Computed values

formula  symmetry  system  functional  result
Tl₂ZnF₄  I4/mmm, No. 139  -  DFT-HSE06  energy of formation -2.09 eV per atom
Cu₂Ru₃O₈(100) slab  C2/m, No. 12  t_film = 9.4 Å  r2SCAN+rVV10  work function 5.47 eV